formula & space group & method & result \\
\hline
K2TlPbBr6 & P21/c & r2SCAN+rVV10 & field gradient Vzz (K) -0.84 ×10²¹ V/m²; field gradient's asymmetry (K) 0.62; quadrupole coupling size (K) 1.22 MHz; highest NQR line (K) 0.650 MHz; field gradient Vzz (Tl) 3.02 ×10²¹ V/m²; field gradient's asymmetry (Tl) 0.22 \\
Ba₃Sc₂Ge₄O₁₄ & C2 & GW (G0W0@r2SCAN) & calculated band gap 5.5 eV \\